Calculated properties

SrLaCu2As2 (P-3m1)
functional: DFT-r2SCAN
remark: metallic, and in good metals electrons carry most of the heat
electronic thermal conductivity by Wiedemann Franz at 300 K: 9.3 W/(m K)
bulk over shear modulus: 1.52
longitudinal sound speed: 4.75 km/s
transverse sound speed: 2.81 km/s
mean sound speed: 3.11 km/s
Debye temperature: 331 K
minimum lattice thermal conductivity: 0.74 W/(m K)

C13H16FN5O2S2 (P-1)
functional: r²SCAN+rVV10
electron mass (at 13° from [01−1]): 11 m_e
electron mass (at 10° from [111]): 22 m_e
electron mass (at 7° from a): 27 m_e

NbI₂Br₂ (Immm, orthorhombic)
functional: r²SCAN+rVV10
energy above hull: 0.0 meV/atom
cohesive energy: 3.36 eV/atom
density: 5.17 g/cm³
formation energy with spin-orbit coupling: -0.827 eV/atom

CuSrCs₂Cl₆ (I4/mmm, tetragonal)
functional: r²SCAN+rVV10
net magnetic moment: 0.0 μB/atom

C8H2Cl2O4Zn (P21/c)
functional: r²SCAN+rVV10
computed band gap: 3.2 eV

KTP-type potassium germanyl phosphate
functional: DFT-r2SCAN
distance to the next valence band: 0.00 eV

AuYS₂ (R3̄m, rhombohedral)
functional: DFT-HSE06
computed least direct gap: 3.51 eV
computed band gap with spin-orbit coupling: 2.59 eV
computed least direct gap with spin-orbit coupling: 3.42 eV

Zn₆RhMg₁₂ (R3̄, rhombohedral)
functional: DFT-r2SCAN
bulk modulus: 54 GPa